DFT results

* a Si vacancy near the interface of Si3N4 on Si(111), 3.7 Å into the Si from interface 1, at a site bonded to 4 Si: TASK (remark: one site in one model; one charge is only metastable; the defect moves or rebonds away from this site; the same calculation in HSE06 missed its lab check) thermodynamic charge-state transition energy (+2/+1) from the top of the silicon valence band -0.41 eV, thermodynamic charge-state transition energy (+2/0) from the top of the silicon valence band -0.78 eV, thermodynamic charge-state transition energy (+1/0) from the top of the silicon valence band -1.16 eV, thermodynamic charge-state transition energy (-1/-2) from the top of the silicon valence band 1.33 eV
* an O vacancy near the interface of HfO2/SiO2 on Si(110), 1.9 Å into the amorphous SiO2 from interface 1, the upper (110) face of Si against SiO2, at a site bonded to 2 Si: hybrid DFT (HSE06) (remark: one site in one model; one charge is only metastable; a nearby site is lower; a lower state of another sort isn't counted; this method missed its lab check) thermodynamic charge-state transition energy (+1/0) from the top of the silicon valence band -0.84 eV, thermodynamic transition level (+1/0), energy below the conduction band minimum of Si 1.96 eV, (+1/0) charge transition level above the a-SiO₂ VBM 2.77 eV, trap depth below the conduction band of amorphous SiO₂, +1/0 transition 4.71 eV, (+1/0) charge transition level above the a-HfO₂ VBM 2.02 eV, trap depth below the conduction band of amorphous HfO₂, +1/0 transition 3.54 eV
* V_Si-3H complex near the Si₄O₅N₂/Si(001) interface, at a depth of 1.0 Å in the Si from interface 1: DFT (r2SCAN) (remark: one site in one model; the same calculation in HSE06 missed its lab check) thermodynamic charge-state transition energy (+1/0) from the top of the silicon valence band 0.28 eV
* hydrogen–oxygen-vacancy complex in the vicinity of the Si(001)–SiO₂ interface, 0.5 angstroms inside the SiO₂ (amorphous) from interface 1: TASK (remark: one site in one model; one charge is only metastable; the passivant doesn't stay bonded at the defect; its rebonding leaves an atom further out short of a bond; the same calculation in HSE06 missed its lab check) thermodynamic charge-state transition energy (+3/+2) from the top of the silicon valence band -0.38 eV, thermodynamic charge-state transition energy (+3/+1) from the top of the silicon valence band -1.98 eV, thermodynamic charge-state transition energy (+2/+1) from the top of the silicon valence band -3.58 eV
* interstitial H near the HfO₂/Si(001) interface, 0.1 Å into the amorphous HfO2 from interface 2, the lower (001) face of Si against HfO2, bonded to 1 O at charge +1, bonded to 1 H at charge -1: HISS (remark: one site in one model; the defect moves or rebonds away from this site; its depth differs with its charge; the same calculation in HSE06 missed its lab check) thermodynamic charge-state transition energy (+1/-1) from the top of the silicon valence band 1.26 eV
* O vacancy near the interface of Hf₀.₅Zr₀.₅O₂ on SiO₂ on Si(001), 1.1 Å into the amorphous Hf0.5Zr0.5O2 from interface 2, the first interface of SiO2 with Hf0.5Zr0.5O2, at a site bonded to 1 Hf + 2 Zr: DFT (r2SCAN) (remark: one site in one model; a metastable level in HSE06; not converged with the cell's size; a lower structure may be missing; the same calculation in HSE06 missed its lab check) thermodynamic charge-state transition energy (+2/+1) from the top of the silicon valence band 0.57 eV
* an N vacancy near the interface of Si2N2O on Si(001), 0.2 Å into the Si from interface 1: HISS (remark: one site in one model; the same calculation in HSE06 missed its lab check) thermodynamic charge-state transition energy (0/-1) from the top of the silicon valence band 1.08 eV